First-principles data

| crystal | case | theory | remark | result |
|---|---|---|---|---|
| amorphous indium zinc oxide with an atomic In:Zn ratio of 1:1 | O atom (bonded to 3 In and 1 Zn; 3.13 Å from the defect) at an O vacancy (charge 0; the missing O was bonded to 3 In and 1 Zn; nearest metals Zn at 1.6 Å, In at 2.0 Å, In at 2.0 Å, In at 2.9 Å and In at 3.1 Å) | LAK on r2SCAN geometries | such values missed their lab check; a learned potential made the glass | ¹⁷O quadrupole coupling C_Q (eQV_zz/h) -0.77 MHz |
| amorphous Ga-Zn oxide (Ga:Zn = 1:2) | O atom (bonded to 1 Ga and 2 Zn; 3.60 Å from the defect) at an O vacancy holding two H (charge +2; as one H on metal and a hydroxyl; the missing O was bonded to 2 Ga and 1 Zn; nearest metals Ga at 1.9 Å, Ga at 1.9 Å, Ga at 2.9 Å, Zn at 3.0 Å and Zn at 3.3 Å) | HSE06 on r2SCAN geometries | such values missed their lab check; a learned potential made the glass | ¹⁷O quadrupole coupling C_Q (eQV_zz/h) 4.60 MHz |
| amorphous indium gallium oxide with an atomic In:Ga ratio of 1:2 | O atom (bonded to 2 In and 1 Ga; 2.46 Å from the defect) at interstitial H (charge -1; as H on metal; nearest metals In at 1.8 Å, Ga at 1.9 Å, Ga at 2.6 Å, In at 2.7 Å and Ga at 3.2 Å) | HSE06 on r2SCAN geometries | such values missed their lab check; a learned potential made the glass; usually not the lowest form at this charge | ¹⁷O quadrupole coupling C_Q (eQV_zz/h) 4.61 MHz |
| amorphous gallium zinc oxide with an atomic Ga:Zn ratio of 1:5 | O atom (bonded to 2 Ga and 1 Zn; 2.96 Å from the defect) at an O vacancy (charge 0; the missing O was bonded to 2 Ga and 1 Zn; nearest metals Ga at 1.5 Å, Ga at 1.5 Å, Zn at 2.1 Å, Zn at 3.0 Å and Zn at 3.4 Å) | HSE06 on r2SCAN geometries | such values missed their lab check; a learned potential made the glass | ¹⁷O quadrupole coupling C_Q (eQV_zz/h) 3.65 MHz |
| amorphous phase of In-Ga-Zn-O with 4:1:1 cation stoichiometry | O atom (bonded to 2 In and 1 Ga; 2.86 Å from the defect) at interstitial H (charge +1; as a hydroxyl; nearest metals In at 2.4 Å, In at 2.6 Å, In at 2.7 Å, Ga at 2.8 Å and Ga at 2.8 Å) | LAK on r2SCAN geometries | such values missed their lab check; a learned potential made the glass; includes a lasting rearrangement of the glass | ¹⁷O quadrupole coupling C_Q (eQV_zz/h) 4.10 MHz |
| amorphous indium gallium oxide with an atomic In:Ga ratio of 2:1 | O atom (bonded to 3 In and 1 Ga; 3.50 Å from the defect) at an O vacancy with one H 4.1 Å away (charge -1; as H on metal; the missing O was bonded to 1 In and 2 Ga; the metals nearest to the vacant site are In at 1.6 Å, In at 1.6 Å, In at 2.9 Å, In at 3.2 Å and Ga at 3.5 Å) | r2SCAN | such values missed their lab check; a learned potential made the glass; metals trap two of the electrons, and in HSE06 such forms are almost never as stable as charge +1 | ¹⁷O quadrupole coupling C_Q (eQV_zz/h) -4.43 MHz; EFG asymmetry parameter η 0.62 |
| amorphous phase of In-Ga-Zn-O with 1:4:1 cation stoichiometry | O atom (bonded to 3 Ga at 1.86 to 2.05 Å), pristine structure from quench run 8 | r2SCAN with semicore states | such values missed their lab check; a learned potential made the glass | ¹⁷O quadrupole coupling C_Q (eQV_zz/h) 5.13 MHz |
| amorphous phase of In-Ga-Zn-O with 1:2:1 cation stoichiometry | O atom (bonded to 3 Ga; 2.36 Å from the defect) at an O vacancy with two H 2.2 and 4.7 Å away (charge +2; as one H on metal and a hydroxyl; the missing O was bonded to 2 In, 1 Ga and 1 Zn; the metals nearest to the vacant site are Zn at 2.0 Å, Ga at 2.1 Å, In at 2.5 Å, In at 2.9 Å and Ga at 3.2 Å) | LAK on r2SCAN geometries | such values missed their lab check; a learned potential made the glass | ¹⁷O quadrupole coupling C_Q (eQV_zz/h) 5.14 MHz |
| amorphous In-Ga-Zn oxide (In:Ga:Zn = 3:2:1) | O atom (bonded to 1 In, 1 Ga and 1 Zn; 2.70 Å from the defect) at an O vacancy holding one H (charge +1; as H on metal; the missing O was bonded to 1 In, 2 Ga and 1 Zn; nearest metals Ga at 1.8 Å, In at 2.0 Å, Ga at 2.6 Å, Zn at 3.1 Å and Ga at 3.2 Å) | HSE06 on r2SCAN geometries | such values missed their lab check; a learned potential made the glass | ¹⁷O quadrupole coupling C_Q (eQV_zz/h) 5.88 MHz |
| amorphous indium zinc oxide with an atomic In:Zn ratio of 5:1 | O atom (bonded to 4 In at 2.06 to 2.32 Å), pristine structure from quench run 4 | r2SCAN with semicore states | such values missed their lab check; a learned potential made the glass | ¹⁷O quadrupole coupling C_Q (eQV_zz/h) -1.96 MHz |
| low-density non-crystalline InGaZnO₄ (mass density 5.53 g/cm³) | O atom (bonded to 1 In, 1 Ga and 2 Zn; 3.44 Å from the defect) at an O vacancy holding one H (charge -1; as H on metal; the missing O was bonded to 1 Ga and 2 Zn; nearest metals Zn at 1.2 Å, Zn at 1.8 Å, Ga at 1.9 Å, Zn at 3.3 Å and Ga at 3.8 Å) | LAK on r2SCAN geometries | such values missed their lab check; a learned potential made the glass; it may ionize in a larger cell; metals trap two of the electrons, and in HSE06 such forms are almost never as stable as charge +1 | ¹⁷O quadrupole coupling C_Q (eQV_zz/h) 1.99 MHz |
| amorphous indium zinc oxide with an atomic In:Zn ratio of 1:2 | O atom (bonded to 2 In and 2 Zn; 3.66 Å from the defect) at an O vacancy (charge 0; the missing O was bonded to 2 In and 1 Zn; nearest metals In at 1.6 Å, Zn at 1.6 Å, In at 2.1 Å, Zn at 2.9 Å and Zn at 3.2 Å) | r2SCAN | such values missed their lab check; a learned potential made the glass | ¹⁷O quadrupole coupling C_Q (eQV_zz/h) 3.91 MHz; EFG asymmetry parameter η 0.04 |
| amorphous In-Ga-Zn oxide (In:Ga:Zn = 2:3:1) | O atom (bonded to 1 In and 2 Ga; 2.71 Å from the defect) at an O vacancy holding one H (charge +1; as H on metal; the missing O was bonded to 2 Ga and 1 Zn; nearest metals Ga at 1.7 Å, Ga at 1.7 Å, Zn at 2.6 Å, Ga at 3.5 Å and Zn at 3.5 Å) | HSE06 on r2SCAN geometries | such values missed their lab check; a learned potential made the glass; includes a lasting rearrangement of the glass | ¹⁷O quadrupole coupling C_Q (eQV_zz/h) 5.01 MHz |
| amorphous In-Ga oxide (In:Ga = 1:5) | O atom (bonded to 1 In and 2 Ga; 3.09 Å from the defect) at an O vacancy holding two H (charge 0; as two H on metals; the missing O was bonded to 3 Ga; nearest metals Ga at 1.9 Å, Ga at 1.9 Å, Ga at 2.1 Å, Ga at 3.1 Å and Ga at 3.6 Å) | HSE06 on r2SCAN geometries | such values missed their lab check; a learned potential made the glass | ¹⁷O quadrupole coupling C_Q (eQV_zz/h) 4.85 MHz |
| amorphous gallium zinc oxide with an atomic Ga:Zn ratio of 2:1 | O atom (bonded to 2 Ga and 1 Zn; 3.91 Å from the defect) at an O vacancy holding one H (charge -1; as H on metal; the missing O was bonded to 3 Ga; nearest metals Ga at 1.5 Å, Ga at 1.7 Å, Ga at 2.1 Å, Zn at 3.6 Å and Ga at 3.6 Å) | LAK on r2SCAN geometries | such values missed their lab check; a learned potential made the glass; metals trap two of the electrons | ¹⁷O quadrupole coupling C_Q (eQV_zz/h) 4.61 MHz |
| amorphous gallium zinc oxide with an atomic Ga:Zn ratio of 5:1 | O atom (bonded to 3 Ga; 2.58 Å from the defect) at interstitial H (charge -1; as H on metal; nearest metals Zn at 1.7 Å, Ga at 1.7 Å, Ga at 2.6 Å, Ga at 2.6 Å and Ga at 3.3 Å) | r2SCAN | such values missed their lab check; a learned potential made the glass; usually not the lowest form at this charge | ¹⁷O quadrupole coupling C_Q (eQV_zz/h) 6.62 MHz; EFG asymmetry parameter η 0.42 |